* tetragonal Co₂Be(112) surface (space group I4/mcm, no. 140): r2SCAN surface energy γ 2.57 J/m^2